Simulation summary

[GGA-PBE] cobalt palladium silicide (CoPdSi₂) (space group P2₁): cell volume per atom = 12.6 Å³/atom
[GGA-PBEsol] SnGe₂WO₈ (space group Cmm2): crystallographic density Dx = 7.356 g/cm^3, avg. NN distance rNN = 1.955 Å, a = 6.465 Å, lattice constant b = 6.466 Å, cell parameter along the c axis = 6.219 Å, mean W-site bond distance (CN = 6) = 1.977 Å
[GGA-PBE] ordered W₀.₅Mo₀.₅Te₂, two-dimensional crystal: valence band maximum below the vacuum level = 4.77 eV
[MACE-MPA-0 (machine-learned potential)] KLaTi2O6 (space group Amm2), +3.38% shear strain between [100] and [001]: E(ε) − E(0) = 4.040 meV/atom, shear component of the stress tensor = 3.134 GPa
[GGA-PBE] molybdenum manganese oxide (MoMnO₄) (space group Cmmm): highest spin moment of any atom = 3.180 Bohr magnetons
[PBE0@PBE] SnGe3HfSiN8 (space group Pm), -0.75% uniaxial strain along [100]: theoretical minimum direct energy gap = 3.499 eV
[GGA-PBE] 2H-CuInO2 (space group P63/mmc), +1.6% biaxial strain in the (11-20) plane, other dimensions held: E(ε) − E(0) = 6.607 meV/atom, average of the two in-plane principal stresses (tension taken as positive) = 4.791 GPa
[GGA-PBE] scandium gallium aluminum oxide (Sc₂GaAlO₆) (space group P-6m2), under 12 GPa: electron band mass = 0.61 m_e